gaseous MoCp2Br, name: bromobis(cyclopentadienyl)molybdenum by r2SCAN-D4//ωB97X-D3(BJ) (remark: not checked against measurements; a ground state's spin is unsure) → adiabatic ionization potential 6.24 eV
gaseous Si(allyl)H2, name: (allyl)dihydridosilicon by ωB97M-V//ωB97X-D3(BJ) (remark: not checked against measurements) → adiabatic ionization potential 6.37 eV
gaseous Pt(CO)2(OH2), name: aquadicarbonylplatinum by B2GP-PLYP-D3(BJ)//ωB97X-D3(BJ) (remark: not checked against measurements; a structure keeps a stray imaginary mode) → adiabatic ionization potential 8.09 eV
gaseous PCl(SMe), name: chloro(methanethiolato)phosphorus by ωB97M-V//ωB97X-D3(BJ) (remark: not checked against measurements) → adiabatic ionization potential 7.42 eV
gaseous CoH(CO), name: carbonylhydridocobalt by B2GP-PLYP-D3(BJ)//ωB97X-D3(BJ) (remark: not checked against measurements; a ground state's spin is unsure) → adiabatic ionization potential 8.66 eV
gaseous MoCl5(SMe2), name: pentachloro(dimethyl sulfide)molybdenum by ωB97M-V//ωB97X-D3(BJ) (remark: not checked against measurements; far from the other functionals; a ground state's spin is unsure) → adiabatic ionization potential 8.82 eV
gaseous GeFBr3, name: tribromofluorogermane by CCSD(T)//ωB97X-D3(BJ) (remark: not checked against measurements) → adiabatic ionization potential 10.73 eV, vertical electron affinity EA_v 0.91 eV, adiabatic electron affinity EA_ad 2.08 eV, E(neutral) − E(anion) at the anion's equilibrium geometry 3.34 eV
gaseous NF2Br, name: bromodifluoroamine by B2GP-PLYP-D3(BJ)//ωB97X-D3(BJ) (remark: not checked against measurements) → adiabatic ionization potential 10.82 eV, vertical electron affinity EA_v 0.54 eV, EA (adiabatic, anion made up of loosely associated fragments) 2.51 eV
gaseous CH3NHCH by ωB97M-V//ωB97X-D3(BJ) (remark: not checked against measurements) → adiabatic ionization potential 7.88 eV
gaseous CClBrI2, name: bromochlorodiiodomethane by CCSD(T)//ωB97X-D3(BJ) (remark: not checked against measurements) → adiabatic ionization energy (rearranged cation) 9.20 eV, vertical electron affinity EA_v 1.10 eV, adiabatic electron affinity EA_ad 1.84 eV, E(neutral) − E(anion) at the anion's equilibrium geometry 2.56 eV
gaseous GeH2FCl, name: chlorofluorogermane by B2GP-PLYP-D3(BJ)//ωB97X-D3(BJ) (remark: not checked against measurements) → adiabatic ionization potential 11.44 eV, adiabatic electron affinity EA_ad 0.56 eV, E(neutral) − E(anion) at the anion's equilibrium geometry 2.81 eV
gaseous CoMe(CO)2, name: dicarbonyl(methyl)cobalt by B2GP-PLYP-D3(BJ)//ωB97X-D3(BJ) (remark: not checked against measurements; a ground state's spin is unsure; spin-contaminated) → adiabatic ionization potential 7.68 eV
gaseous RhFCl, name: chlorofluororhodium by r2SCAN-D4//ωB97X-D3(BJ) (remark: not checked against measurements; a ground state's spin is unsure) → adiabatic ionization potential 10.23 eV
gaseous GaFBr2, name: dibromofluorogallium by PBE0-D3(BJ)//ωB97X-D3(BJ) (remark: not checked against measurements) → adiabatic ionization potential 10.68 eV, vertical electron affinity EA_v 0.76 eV, adiabatic electron affinity EA_ad 1.99 eV, E(neutral) − E(anion) at the anion's equilibrium geometry 3.19 eV
gaseous RhOCl, name: chlorooxorhodium by PBE0-D3(BJ)//ωB97X-D3(BJ) (remark: not checked against measurements; a ground state's spin is unsure) → adiabatic ionization potential 9.93 eV
gaseous ZrO2, name: zirconium dioxide by PBE0-D3(BJ)//ωB97X-D3(BJ) → adiabatic ionization potential 8.93 eV
gaseous In(MeCp), name: (methylcyclopentadienyl)indium by r2SCAN-D4//ωB97X-D3(BJ) (remark: not checked against measurements; a structure keeps a stray imaginary mode) → adiabatic ionization potential 7.46 eV
gaseous NiO(OH), name: hydroxooxonickel by ωB97M-V//ωB97X-D3(BJ) (remark: not checked against measurements; a ground state's spin is unsure) → adiabatic ionization potential 10.66 eV
gaseous Zn(OMe), name: methoxozinc by CCSD(T)//ωB97X-D3(BJ) (remark: not checked against measurements; the ion is at best metastable) → adiabatic ionization potential 8.33 eV
gaseous Sc(vinyl)2, name: divinylscandium by ωB97M-V//ωB97X-D3(BJ) (remark: not checked against measurements) → adiabatic ionization potential 5.53 eV
gaseous Si(SiH3), name: (silyl)silicon by PBE0-D3(BJ)//ωB97X-D3(BJ) → adiabatic ionization potential 7.77 eV
gaseous CH3CHNH2 by ωB97M-V//ωB97X-D3(BJ) (remark: not checked against measurements) → adiabatic ionization potential 5.63 eV
gaseous AsOF2, name: difluorooxoarsenic by ωB97M-V//ωB97X-D3(BJ) (remark: not checked against measurements) → adiabatic ionization potential 11.04 eV, vertical electron affinity EA_v 3.73 eV, adiabatic electron affinity EA_ad 4.08 eV, E(neutral) − E(anion) at the anion's equilibrium geometry 4.34 eV
gaseous ZnCl2, name: zinc dichloride by PBE0-D3(BJ)//ωB97X-D3(BJ) (remark: not checked against measurements) → adiabatic ionization potential 11.44 eV, vertical electron affinity EA_v 0.31 eV, adiabatic electron affinity EA_ad 1.14 eV, E(neutral) − E(anion) at the anion's equilibrium geometry 2.38 eV
gaseous Cp, name: cyclopentadienyl radical by ωB97M-V//ωB97X-D3(BJ) → adiabatic ionization potential 8.32 eV, adiabatic electron affinity EA_ad 1.78 eV
gaseous C7H5F2 (SMILES F[C](F)c1ccccc1) by ωB97M-V//ωB97X-D3(BJ) (remark: not checked against measurements) → adiabatic ionization potential 6.87 eV
gaseous GaHEt2, name: diethylhydridogallium by CCSD(T)//ωB97X-D3(BJ) (remark: not checked against measurements) → adiabatic ionization potential 8.41 eV
gaseous YH(OEt), name: ethoxohydridoyttrium by ωB97M-V//ωB97X-D3(BJ) (remark: not checked against measurements) → adiabatic ionization potential 5.62 eV
gaseous FeOF, name: fluorooxoiron by PBE0-D3(BJ)//ωB97X-D3(BJ) (remark: not checked against measurements; the double hybrid and the other functionals disagree; a ground state's spin is unsure) → adiabatic ionization potential 10.76 eV
gaseous BMeEt, name: ethyl(methyl)boron by CCSD(T)//ωB97X-D3(BJ) → adiabatic ionization potential 6.00 eV
gaseous SiHClI2, name: chlorodiiodosilane by ωB97M-V//ωB97X-D3(BJ) (remark: not checked against measurements) → adiabatic ionization energy (rearranged cation) 9.38 eV, adiabatic electron affinity EA_ad 1.29 eV, E(neutral) − E(anion) at the anion's equilibrium geometry 2.63 eV
gaseous CH3NHNH by ωB97M-V//ωB97X-D3(BJ) (remark: not checked against measurements) → adiabatic ionization potential 7.00 eV